Compound, Symmetry, System, Method, Remark, Result
CuKTe, P63/mmc, -, TASK, -, calculated excess of the least direct gap over the band gap in TASK 0.00 eV
In2GeS, I-42d, "temperature: 600, carriers: holes, doping: 19", strained cells' stresses (r²SCAN+rVV10), -, "longitudinal modulus, as AMSET was given it 85 GPa"
Hf5Rh2In4, Pbam, -, r2SCAN, -, energy of formation -0.6 eV per atom
In3AgSb2Se2, P-4m2, -, r²SCAN+rVV10, -, density 5.70 g/cm³; energy above competing phases 62 meV/atom; cohesive energy 3.08 eV/atom
ZnCd3S4, P-43m, -, r2SCAN, -, lattice thermal conductivity along a at 300 K by the Boltzmann equation in r2SCAN 10.59 W/(m K); lattice thermal conductivity along b at 300 K by the Boltzmann equation in r2SCAN 10.59 W/(m K); lattice thermal conductivity along c at 300 K by the Boltzmann equation in r2SCAN 10.59 W/(m K); free path beyond which half of the heat is carried at 300 K by the Boltzmann equation in r2SCAN 140.3 nm; mean lattice thermal conductivity with one isotope of each element at 300 K by the Boltzmann equation in r2SCAN 11.10 W/(m K); share of the heat-carrying phonons' scattering that is by four-phonon collisions in r2SCAN at 300 K 27.8 %
VY3O6(110) surface, Ibca, -, r2SCAN, may be polar, surface energy 1.2 J/m²
ScCrO4, Cmm2, -, r²SCAN+U, -, density 4.07 g/cm³; energy above competing phases 134 meV/atom
kesterite-type ZnCu2GeTe4, -, -, r2SCAN, -, net moment 0.0 μB per atom
WZr3N6, Cmc21, -, r2SCAN, -, shear modulus 81 GPa; Young's modulus 213 GPa
Mg3Se2S, Cc, -, "derived from AMSET without the carriers' screening of phonons (r²SCAN's bands fitted to HSE06's, with spin-orbit coupling), and from the phonons' Boltzmann equation (r²SCAN)", -, peak figure of merit with electrons at 900 K for the lattice scaled from 300 K 0.091
Mn5Co3, Cmmm, -, r2SCAN, -, volume 12 Å³ per atom
Fe4Ge, I4/m, -, r2SCAN, -, density 8.09 g/cm³; energy above competing phases 36 meV/atom; cohesive energy 4.54 eV/atom; states at Fermi level 0.54 per eV per atom
Sn4SrO9(11-21) surface, P321, -, r2SCAN, -, surface energy 0.7 J/m²
InZn2AgTe4, I-42m, temperature: 300, PBEsol, -, lattice thermal conductivity in its best direction at 300 K by the Boltzmann equation in PBEsol 4.48 W/(m K); mean lattice thermal conductivity with one isotope of each element at 300 K by the Boltzmann equation in PBEsol 4.42 W/(m K); share of the heat-carrying phonons' scattering that is by four-phonon collisions at 300 K by the Boltzmann equation in PBEsol 21.9 %; free path beyond which half of the heat is carried at 300 K by the Boltzmann equation in PBEsol 134.4 nm; lattice thermal conductivity along a at 300 K by the Boltzmann equation in PBEsol 4.48 W/(m K); lattice thermal conductivity along b at 300 K by the Boltzmann equation in PBEsol 4.48 W/(m K)
MnMo5, P4/mmm, -, r2SCAN, -, net moment 0.3 μB per atom
HfTiO4 (hafnium titanate), P-1, -, Boltzmann equation in r²SCAN, -, "share of the lattice thermal conductivity that is tunnelling between modes at 300 K by the Boltzmann equation in r2SCAN 8.00 %; ratio of the best direction's lattice thermal conductivity to the worst's at 300 K by the Boltzmann equation in r2SCAN 1.57; lattice thermal conductivity in r2SCAN at 300 K in the worst direction 3.97 W/(m K); mean width of the phonons, as a share of their frequency, at 300 K by the Boltzmann equation in r2SCAN 2.30 %; mean lattice thermal conductivity at 300 K by the Boltzmann equation in r2SCAN 5.40 W/(m K)"
KInAl2Te4, I422, -, G0W0@r²SCAN, -, "electrons' onset of fast impact ionisation by G0W0 5.43 eV; calculated band gap by G0W0, as the ionisation rates use it 3.09 eV; holes' onset of fast impact ionisation by G0W0 4.0 eV; lifetime of electrons 15 eV above the conduction bottom by G0W0 0.47 fs"
WTiB2, Amm2, -, r2SCAN, -, net moment 0.0 μB per atom
NiSO4, Cmcm, -, r²SCAN+U, -, magnetisation 0.00 T; lead of parallel spins over the best other order -10 meV per magnetic atom
TaHo6O12, R-3, -, r2SCAN, -, energy of formation -3.7 eV per atom
Mg4SiS6, Cc, -, HSE06, -, calculated band gap 3.8 eV
Sc2Cu17, R-3m, (02-21) surface, r2SCAN, -, surface energy 1.6 J/m²
Li2NiMn3O8, R-3m, -, Boltzmann equation in r²SCAN+U, without scattering by spins, ratio of the best direction's lattice thermal conductivity to the worst's at 300 K by the Boltzmann equation in r2SCAN+U 1.41; lattice thermal conductivity in its worst direction at 300 K by the Boltzmann equation in r2SCAN+U 22.54 W/(m K); mean lattice thermal conductivity at 300 K by the Boltzmann equation in r2SCAN+U 28.65 W/(m K); mean lattice thermal conductivity in r2SCAN+U at 300 K in grains of 50 nm 10.2 W/(m K)
Mn8Co, I4/mmm, (310) surface, r2SCAN, -, surface energy 1.8 J/m²